DFT results

r2SCAN gives Au$_{3}$ZnGa [P2$_{1}$/m, #11] a spectral reflectance R(λ) at 450 nm of 74 %, a spectral reflectance R(λ) at 550 nm of 77 %, a spectral reflectance R(λ) at 633 nm of 78 % and a spectral reflectance R(λ) at 650 nm of 78 %.
r2SCAN gives MgCu$_{2}$Al [Fm-3m, #225] a ⟨q$_{Bader}$⟩(Mg) of 1.60 e, a ⟨q$_{Bader}$⟩(Cu) of -1.26 e and a ⟨q$_{Bader}$⟩(Al) of 0.93 e.
r2SCAN predicts that Sc$_{2}$CoRhGa$_{4}$ [Amm2, #38] has a ρλ product along the least favorable axis of 20.8 ×10⁻¹⁶ Ω m².
r2SCAN+U+rVV10 predicts that FrFeI$_{3}$ [C2/c, #15] has an energy above hull (E$_{hull}$) of 0.0 meV atom⁻¹, a density ρ of 5.58 g/cc and a formation enthalpy with spin-orbit coupling of -0.972 eV/atom.